First-principles data

Crystal & Symmetry & Case & Theory & Remark & Substitution energy E_sub [eV] \\
\hline
rhombohedral LiBa5Nb4O15 & #166 & substitutional W impurity at the Nb site (3-fold site), 1 in 4 & DFT-HSE06 & doubtful: it includes the strain energy of another functional's geometry & 2.77 \\
triclinic CrRh2Se4 & #2 & substitutional Mn impurity at the Rh site, 1 in 8 & DFT-r2SCAN & - & -0.76 \\